[DFT (PBE)] indium gallium aluminum phosphide In2GaAl3P6 in Cm (remark: doubtful): mean electron effective mass = 0.32 electron masses
[DFT (PBE)] Li3Ga2AlO6 in C2/m: mean electron effective mass = 0.46 electron masses
[r2SCAN+rVV10] CaPb3I8 in P-3m1: mean electron effective mass = 0.44 electron masses
[DFT (PBE)] ordered Mg0.25Zn0.75Ge0.5Si0.5N2 in P1: mean electron effective mass = 0.26 electron masses
[DFT (PBE)] Si2GeO6 in C222: mean electron effective mass = 0.55 electron masses
[PBE+D3(BJ)] zirconium tin selenide ZrSn3Se8 in P-3m1, sheet, 2 monolayers (remark: doubtful: the gap is so narrow that the bands may be inverted): mean electron effective mass = 0.37 electron masses
[PBE+D3] BiSb3Te6 in Cm, sheet, 3 monolayers: mean electron effective mass = 0.09 electron masses
[DFT (PBE)] Bi2Sb2PO4Cl in Cm: mean electron effective mass = 0.45 electron masses